Calculated properties

Within r²SCAN+rVV10 shifted to the HSE06 gap, orthorhombic Bi2HfS5 in Cmcm is found to have a computed offset of the absorption onset above the band gap of 0.12 eV, a photon energy at which the direct absorption coefficient reaches 10 μm⁻¹ of 2.43 eV, a linear absorption coefficient (direct transitions, 589 nm) of 0.00 per μm and an ideal solar conversion efficiency of a 0.5 micron thick PV cell without phonon-assisted absorption of 17.2 %.